In-Ga-O in the amorphous phase (In:Ga at. ratio 1:2), Ga atom (bonded to 4 O; 3.92 Å from the defect) at an O vacancy (charge 0; the missing O was bonded to 2 In and 2 Ga; nearest metals In at 1.8 Å, Ga at 2.1 Å, Ga at 2.1 Å, In at 2.6 Å and Ga at 3.3 Å) / r²SCAN (remark: such values missed their lab check; a learned potential made the glass; the sign means little, as η is near 1) / gallium-71 quadrupolar coupling C_Q: 14.5 MHz / asymmetry parameter η of the electric field gradient tensor: 0.92
Ga-Zn-O in the amorphous phase (Ga:Zn at. ratio 1:1), Ga atom (bonded to 4 O; 3.31 Å from the defect) at an O vacancy (charge 0; the missing O was bonded to 1 Ga and 3 Zn; nearest metals Zn at 1.6 Å, Zn at 1.6 Å, Zn at 1.9 Å, Ga at 2.2 Å and Ga at 3.2 Å) / r²SCAN (remark: such values missed their lab check; a learned potential made the glass) / gallium-71 quadrupolar coupling C_Q: -7.2 MHz / asymmetry parameter η of the electric field gradient tensor: 0.44
amorphous Ga-Zn oxide (Ga:Zn = 2:1), Ga atom (with a share of the trapped electrons; neighbours O at 1.85 and 1.95 Å; nearest metal Zn at 2.43 Å; 3.57 Å from the defect) at interstitial H (charge -1; as a hydroxyl; nearest metals Ga at 2.4 Å, Zn at 2.4 Å, Zn at 2.5 Å, Ga at 3.0 Å and Ga at 3.4 Å) / HSE06 on r2SCAN geometries (remark: such values missed their lab check; a learned potential made the glass; metals trap two of the electrons; includes a lasting rearrangement of the glass) / gallium-71 quadrupolar coupling C_Q: 46.7 MHz / asymmetry parameter η of the electric field gradient tensor: 0.84
amorphous In-Ga oxide (In:Ga = 1:5), Ga atom (bonded to 5 O; 3.55 Å from the defect) at an O vacancy (charge 0; the missing O was bonded to 1 In and 2 Ga; nearest metals Ga at 1.5 Å, Ga at 1.7 Å, In at 2.2 Å, Ga at 3.5 Å and Ga at 3.6 Å) / HSE06 on r2SCAN geometries (remark: such values missed their lab check; a learned potential made the glass) / gallium-71 quadrupolar coupling C_Q: 16.0 MHz
Ga-Zn-O in the amorphous phase (Ga:Zn at. ratio 5:1), Ga atom (neighbours O at 1.88, 1.92, 1.93, 1.94 and 1.97 Å; nearest metal Ga at 2.79 Å; 2.29 Å from the defect) at interstitial H (charge +1; as a hydroxyl; nearest metals Ga at 2.3 Å, Ga at 2.3 Å, Ga at 2.5 Å, Ga at 3.3 Å and Ga at 3.3 Å) / HSE06 on r2SCAN geometries (remark: such values missed their lab check; a learned potential made the glass) / gallium-71 quadrupolar coupling C_Q: 25.4 MHz / asymmetry parameter η of the electric field gradient tensor: 0.49
amorphous Ga₂O₃, Ga atom (bonded to 5 O; 2.82 Å from the defect) at an O vacancy (charge +2; the missing O was bonded to 3 Ga; nearest metals Ga at 1.7 Å, Ga at 2.1 Å, Ga at 2.8 Å, Ga at 3.1 Å and Ga at 3.6 Å) / r²SCAN (remark: such values missed their lab check; a learned potential made the glass; includes a lasting rearrangement of the glass; the sign means little, as η is near 1) / gallium-71 quadrupolar coupling C_Q: 33.1 MHz / asymmetry parameter η of the electric field gradient tensor: 0.94
amorphous In-Ga oxide (In:Ga = 1:1), Ga atom (bonded to 4 O; to 5 O without the defect; 2.29 Å from the defect) at an O vacancy (charge +2; the missing O was bonded to 1 In and 3 Ga; nearest metals Ga at 2.2 Å, Ga at 2.3 Å, Ga at 2.3 Å, In at 2.7 Å and Ga at 3.0 Å) / r²SCAN (remark: such values missed their lab check; a learned potential made the glass) / gallium-71 quadrupolar coupling C_Q: 32.6 MHz / asymmetry parameter η of the electric field gradient tensor: 0.24
Ga-Zn-O in the amorphous phase (Ga:Zn at. ratio 1:2), Ga atom (bonded to 4 O; 3.55 Å from the defect) at an O vacancy holding one H (charge -1; as H on metal; the missing O was bonded to 1 Ga and 3 Zn; nearest metals Ga at 1.7 Å, Zn at 1.9 Å, Zn at 2.1 Å, Zn at 2.3 Å and Ga at 3.5 Å) / LAK on r2SCAN geometries (remark: such values missed their lab check; a learned potential made the glass; metals trap two of the electrons, and in HSE06 such forms are almost never as stable as charge +1) / gallium-71 quadrupolar coupling C_Q: -4.1 MHz
amorphous In-Ga oxide (In:Ga = 2:1), Ga atom (bonded to 5 O; 2.27 Å from the defect) at interstitial H (charge -1; as a hydroxyl; nearest metals Ga at 2.3 Å, Ga at 2.4 Å, In at 2.6 Å, In at 2.8 Å and Ga at 3.0 Å) / LAK on r2SCAN geometries (remark: such values missed their lab check; a learned potential made the glass; it may ionize in a larger cell; metals trap two of the electrons, and in HSE06 such forms are almost never as stable as charge +1; includes a lasting rearrangement of the glass) / gallium-71 quadrupolar coupling C_Q: 16.3 MHz
amorphous 3:2:1 indium-gallium-zinc oxide, Ga atom (bonded to 4 O; 3.72 Å from the defect) at interstitial H (charge -1; as H on metal; nearest metals In at 1.8 Å, In at 2.2 Å, Zn at 2.8 Å, In at 3.2 Å and Ga at 3.4 Å) / LAK on r2SCAN geometries (remark: such values missed their lab check; a learned potential made the glass; usually not the lowest form at this charge) / gallium-71 quadrupolar coupling C_Q: 14.0 MHz
amorphous 1:2:1 indium-gallium-zinc oxide, Ga atom (bonded to 4 O; 3.98 Å from the defect) at interstitial H (charge -1; as H on metal; nearest metals Ga at 1.6 Å, In at 2.1 Å, Zn at 2.9 Å, Zn at 3.4 Å and Zn at 3.4 Å) / LAK on r2SCAN geometries (remark: such values missed their lab check; a learned potential made the glass; usually not the lowest form at this charge; includes a lasting rearrangement of the glass) / gallium-71 quadrupolar coupling C_Q: 13.7 MHz
amorphous In-Ga-Zn oxide (In:Ga:Zn = 2:3:1), Ga atom (bonded to 4 O at 1.83 to 1.85 Å), defect-free, quenched sample 6 / HSE06 on r2SCAN geometries (remark: such values missed their lab check; a learned potential made the glass) / gallium-71 quadrupolar coupling C_Q: -8.9 MHz
amorphous 1:4:1 indium-gallium-zinc oxide, Ga atom (bonded to 5 O; to 4 O without the defect; 3.12 Å from the defect) at an O vacancy holding one H (charge +1; as H on metal; the missing O was bonded to 2 Ga and 1 Zn; nearest metals Zn at 1.6 Å, Ga at 1.7 Å, Ga at 3.1 Å, Ga at 3.1 Å and Ga at 3.3 Å) / LAK on r2SCAN geometries (remark: such values missed their lab check; a learned potential made the glass) / gallium-71 quadrupolar coupling C_Q: -11.3 MHz
amorphous 1:3:6 indium-gallium-zinc oxide, Ga atom (bonded to 5 O; 3.49 Å from the defect) at an O vacancy (charge +2; the missing O was bonded to 4 Zn; nearest metals Zn at 2.1 Å, Zn at 2.6 Å, Zn at 2.8 Å, Zn at 2.9 Å and Ga at 3.5 Å) / r²SCAN (remark: such values missed their lab check; a learned potential made the glass) / gallium-71 quadrupolar coupling C_Q: -6.5 MHz / asymmetry parameter η of the electric field gradient tensor: 0.82
a-InGaZnO₄ model prepared by cooling at 3 K/ps, Ga atom (bonded to 4 O; 3.78 Å from the defect) at an O vacancy (charge 0; the missing O was bonded to 2 In and 1 Ga; nearest metals In at 1.4 Å, In at 2.3 Å, Ga at 2.4 Å, In at 3.1 Å and Zn at 3.2 Å) / r²SCAN (remark: such values missed their lab check; a learned potential made the glass) / gallium-71 quadrupolar coupling C_Q: 19.1 MHz / asymmetry parameter η of the electric field gradient tensor: 0.75
amorphous In-Ga-Zn oxide (In:Ga:Zn = 2:1:1), Ga atom (bonded to 4 O at 1.80 to 1.90 Å), defect-free, quenched sample 8 / r²SCAN (remark: such values missed their lab check; a learned potential made the glass) / gallium-71 quadrupolar coupling C_Q: 22.6 MHz / asymmetry parameter η of the electric field gradient tensor: 0.59